Simulation summary

Q: What does r²SCAN give for La4MgCo (space group C2/c, #15)?
A: The size of the Co NMR quadrupolar coupling CQ is 50.2 MHz and the highest zero-field quadrupole resonance frequency of the Co nuclei is 10.7 MHz.

Q: What does r²SCAN give for ScTiRuO6 (space group P-31c)?
A: The size of the Ti NMR quadrupolar coupling CQ is 7.12 MHz, the highest zero-field quadrupole resonance frequency of the Ti nuclei is 1.53 MHz, the electric field gradient (EFG) Vzz at ruthenium nuclei is 0.31 ×10²¹ V/m², the electric field gradient asymmetry η at the ruthenium nucleus is 0.47, the size of the Ru NMR quadrupolar coupling CQ is 3.50 MHz and the highest zero-field quadrupole resonance frequency of the Ru nuclei is 1.01 MHz.

Q: What does r2SCAN+U give for BaMnF5 (space group C2/c)?
A: The size of the Mn NMR quadrupolar coupling CQ is 18.9 MHz and the highest zero-field quadrupole resonance frequency of the Mn nuclei is 5.08 MHz.

Q: What does r²SCAN give for Mg6Ga5N (space group R-3c, #167)?
A: The size of the N NMR quadrupolar coupling CQ is 0.138 MHz and the highest zero-field quadrupole resonance frequency of the N nuclei is 0.103 MHz.

Q: What does r²SCAN give for CsBaHgF6 (space group Imma, #74)?
A: The size of the Ba NMR quadrupolar coupling CQ is 76.3 MHz and the highest zero-field quadrupole resonance frequency of the Ba nuclei is 39.2 MHz.

Task: estimate the r²SCAN result for KMgCl3·6H2O (space group C2/c, #15).
Answer: size of the Mg NMR quadrupolar coupling CQ 0.988 MHz and highest zero-field quadrupole resonance frequency of the Mg nuclei 0.287 MHz

Task: estimate the r2SCAN+U result for AlVAsO6 (space group P42nm, #102).
Answer: size of the V NMR quadrupolar coupling CQ 11.9 MHz, highest zero-field quadrupole resonance frequency of the V nuclei 2.54 MHz, electric field gradient (EFG) Vzz at arsenic nuclei -1.27 ×10²¹ V/m², electric field gradient asymmetry η at the arsenic nucleus 0.29, size of the As NMR quadrupolar coupling CQ 9.53 MHz and highest zero-field quadrupole resonance frequency of the As nuclei 4.83 MHz

Q: What does r²SCAN give for Tb2Ni2In (space group Cmmm, #65)?
A: The size of the In NMR quadrupolar coupling CQ is 222 MHz and the highest zero-field quadrupole resonance frequency of the In nuclei is 36.9 MHz.

Task: estimate the r2SCAN+U result for CrIrSbO6 (space group P42nm, #102).
Answer: size of the Sb NMR quadrupolar coupling CQ 98.1 MHz and highest zero-field quadrupole resonance frequency of the Sb nuclei 29.2 MHz

Q: What does r²SCAN give for Y3Co2Cu (space group P4/mmm, #123)?
A: The size of the Cu NMR quadrupolar coupling CQ is 13.6 MHz and the highest zero-field quadrupole resonance frequency of the Cu nuclei is 6.80 MHz.

Q: What does r²SCAN give for Ta2GaB (space group P63/mmc)?
A: The size of the Ga NMR quadrupolar coupling CQ is 55.9 MHz, the highest zero-field quadrupole resonance frequency of the Ga nuclei is 28.0 MHz, the electric field gradient (EFG) Vzz at boron nuclei is 0.07 ×10²¹ V/m², the electric field gradient asymmetry η at the boron nucleus is 0.00, the size of the B NMR quadrupolar coupling CQ is 0.072 MHz and the highest zero-field quadrupole resonance frequency of the B nuclei is 0.036 MHz.

Q: What does r2SCAN+U give for ZnMnAsO6 (space group P-31c, #163)?
A: The size of the Mn NMR quadrupolar coupling CQ is 11.7 MHz, the highest zero-field quadrupole resonance frequency of the Mn nuclei is 3.50 MHz, the electric field gradient (EFG) Vzz at arsenic nuclei is 1.91 ×10²¹ V/m², the electric field gradient asymmetry η at the arsenic nucleus is 0.00, the size of the As NMR quadrupolar coupling CQ is 14.4 MHz and the highest zero-field quadrupole resonance frequency of the As nuclei is 7.19 MHz.

Task: estimate the r2SCAN+U result for Ba2CrF6 (space group P21/c).
Answer: size of the Cr NMR quadrupolar coupling CQ 12.4 MHz and highest zero-field quadrupole resonance frequency of the Cr nuclei 6.28 MHz

Q: What does r²SCAN give for FrH2PO2 (space group Pnma, #62)?
A: The size of the O NMR quadrupolar coupling CQ is 4.42 MHz and the highest zero-field quadrupole resonance frequency of the O nuclei is 1.32 MHz.

Q: What does r2SCAN+U give for MnCrF5 (space group C2/c)?
A: The size of the Cr NMR quadrupolar coupling CQ is 15.0 MHz and the highest zero-field quadrupole resonance frequency of the Cr nuclei is 8.10 MHz.

Q: What does r²SCAN give for La2MnAu3Ge4 (space group P-4m2, #115)?
A: The size of the Mn NMR quadrupolar coupling CQ is 14.7 MHz and the highest zero-field quadrupole resonance frequency of the Mn nuclei is 4.40 MHz.

Task: estimate the r²SCAN result for MoCo2B4 (space group Immm, #71).
Answer: size of the Co NMR quadrupolar coupling CQ 19.1 MHz and highest zero-field quadrupole resonance frequency of the Co nuclei 4.02 MHz

Q: What does r2SCAN+U give for CaTiVO5 (space group C2/c, #15)?
A: The size of the Ti NMR quadrupolar coupling CQ is 43.3 MHz, the highest zero-field quadrupole resonance frequency of the Ti nuclei is 9.26 MHz, the electric field gradient (EFG) Vzz at vanadium nuclei is -4.25 ×10²¹ V/m², the electric field gradient asymmetry η at the vanadium nucleus is 0.62, the size of the V NMR quadrupolar coupling CQ is 5.34 MHz and the highest zero-field quadrupole resonance frequency of the V nuclei is 1.10 MHz.

Task: estimate the r²SCAN result for Ca2MgCu3As4 (space group P-4m2).
Answer: size of the Mg NMR quadrupolar coupling CQ 0.968 MHz and highest zero-field quadrupole resonance frequency of the Mg nuclei 0.290 MHz

Q: What does r²SCAN give for V3Cr2Mn (space group P4/mmm, #123)?
A: The size of the Mn NMR quadrupolar coupling CQ is 14.3 MHz and the highest zero-field quadrupole resonance frequency of the Mn nuclei is 4.28 MHz.

Task: estimate the r²SCAN result for ZrNb2Pd9 (space group I4/mmm, #139).
Answer: size of the Nb NMR quadrupolar coupling CQ 26.7 MHz and highest zero-field quadrupole resonance frequency of the Nb nuclei 4.45 MHz

Q: What does r2SCAN+U+rVV10 give for In2CrF5 (space group C2/m, #12)?
A: The size of the Cr NMR quadrupolar coupling CQ is 13.0 MHz and the highest zero-field quadrupole resonance frequency of the Cr nuclei is 6.57 MHz.

Q: What does r²SCAN give for alpha-BaHf(PO4)2?
A: The size of the Hf NMR quadrupolar coupling CQ is 1271 MHz, the highest zero-field quadrupole resonance frequency of the Hf nuclei is 268 MHz, the electric field gradient (EFG) Vzz at phosphorus nuclei is -2.92 ×10²¹ V/m² and the electric field gradient asymmetry η at the phosphorus nucleus is 0.05.

Task: estimate the r2SCAN+U result for double perovskite Ca2MnReO6 (space group P21/c).
Answer: size of the Mn NMR quadrupolar coupling CQ 24.8 MHz, highest zero-field quadrupole resonance frequency of the Mn nuclei 7.15 MHz, electric field gradient (EFG) Vzz at rhenium nuclei 12.6 ×10²¹ V/m², electric field gradient asymmetry η at the rhenium nucleus 0.44, size of the Re NMR quadrupolar coupling CQ 591 MHz and highest zero-field quadrupole resonance frequency of the Re nuclei 171 MHz

Q: What does r²SCAN give for CoRuIr2 (space group I4/mmm, #139)?
A: The size of the Ru NMR quadrupolar coupling CQ is 11.3 MHz and the highest zero-field quadrupole resonance frequency of the Ru nuclei is 3.38 MHz.

Q: What does r²SCAN give for Pr5As2O10Cl (space group C2/m, #12)?
A: The size of the Cl NMR quadrupolar coupling CQ is 7.42 MHz and the highest zero-field quadrupole resonance frequency of the Cl nuclei is 4.21 MHz.

Task: estimate the r²SCAN result for BaCuGe (space group P213, #198).
Answer: size of the Cu NMR quadrupolar coupling CQ 30.9 MHz, highest zero-field quadrupole resonance frequency of the Cu nuclei 15.5 MHz, electric field gradient (EFG) Vzz at germanium nuclei 1.67 ×10²¹ V/m², electric field gradient asymmetry η at the germanium nucleus 0.00, size of the Ge NMR quadrupolar coupling CQ 7.90 MHz and highest zero-field quadrupole resonance frequency of the Ge nuclei 1.32 MHz

Task: estimate the r²SCAN result for Ba2Au6ZnBi (space group C2/m, #12).
Answer: size of the Zn NMR quadrupolar coupling CQ 20.4 MHz, highest zero-field quadrupole resonance frequency of the Zn nuclei 5.60 MHz, electric field gradient (EFG) Vzz at bismuth nuclei 69.8 ×10²¹ V/m², electric field gradient asymmetry η at the bismuth nucleus 0.91, size of the Bi NMR quadrupolar coupling CQ 712 MHz and highest zero-field quadrupole resonance frequency of the Bi nuclei 110 MHz

Q: What does r²SCAN give for ZrTaB3 (space group Cmcm, #63)?
A: The size of the Ta NMR quadrupolar coupling CQ is 1015 MHz and the highest zero-field quadrupole resonance frequency of the Ta nuclei is 214 MHz.

Task: estimate the r²SCAN result for CsNi(CN)2Br (space group I4/mmm, #139).
Answer: size of the Br NMR quadrupolar coupling CQ 140 MHz and highest zero-field quadrupole resonance frequency of the Br nuclei 70.1 MHz

Task: estimate the r2SCAN+rVV10 result for C14H16N2S2 (space group P21/c, #14).
Answer: size of the S NMR quadrupolar coupling CQ 26.7 MHz and highest zero-field quadrupole resonance frequency of the S nuclei 13.7 MHz

Task: estimate the r2SCAN+rVV10 result for BaCeCuTeS2 (space group Cmcm, #63).
Answer: size of the S NMR quadrupolar coupling CQ 8.31 MHz and highest zero-field quadrupole resonance frequency of the S nuclei 4.17 MHz